First-principles data

## K2TlTaSe4 (I-42m), -3.6% biaxial strain in the (001) plane, other dimensions held
HSE06 hybrid DFT results
calculated band gap: 2.84 eV

## YSeO3F (#11), uniaxial strain ∥ [100]: +0.75%
GW (G0W0@r2SCAN) results
calculated smallest direct gap: 6.766 eV

## Al2TeS4 (C2/m), on the lattice of Ga2TeS4
HSE06+D3 results
lowest optical phonon at the zone centre (negative if imaginary): -37.00 cm⁻¹

## CsCaCuSe2 (#67)
DFT (PBEsol) results
mean electronic relative permittivity: 4.600
long-wavelength refractive index (mean over directions): 2.145

## CsMgAuSe2 (#13)
TASK results
remark: doubtful
hole mass (harmonic mean over directions): 0.634 m_e

## ScIr3B2 (P6/mmm)
GAM results
volume: 12.8 Å³ per atom

## Cr2IrAu5 (#139)
WC results
magnetic moment: 0.99 μB per atom

## Al2B3N5 (#160)
DFT (PBEsol) results
remark: doubtful
lattice thermal conductivity along the c axis at 300 K: 42.09 W/(m K)

## CdZnSeTe (#160), (10-10) in-plane biaxial strain of +1.6%, no out-of-plane cell relaxation
DD-RSH-CAM results
calculated band gap: 1.55 eV

## ordered Sc0.5Al0.5N (#26), uniaxial strain ∥ [010]: +0.75%
DFT (PBEsol) results
lowest optical phonon at the zone centre (negative if imaginary): 119.7 cm⁻¹
mean lattice thermal conductivity at 300 K: 30.42 W/(m K)
mean lattice thermal conductivity at 300 K with a single isotope of each element: 30.43 W/(m K)

## Mg3Se2Te (#44)
HSE06 hybrid DFT results
calculated smallest direct gap: 2.982 eV
hole mass (harmonic mean over directions): 0.701 m_e

## InB3PSb3 (Pmm2)
DFT (PBEsol) results
remark: without LO-TO splitting
highest zone-center phonon: 672 cm⁻¹